| crystal | space group | functional | density [g/cm³] | mean distance to the nearest neighbour [Å] | lattice constant a [Å] | lattice constant c [Å] | mean distance from the Ti site to its 6 nearest neighbours [Å] |
|---|---|---|---|---|---|---|---|
| TiNiLa₂O₆ | P4/mmm, No. 123 | DFT-PBEsol | 6.933 | 2.062 | 3.873 | 7.670 | 1.927 |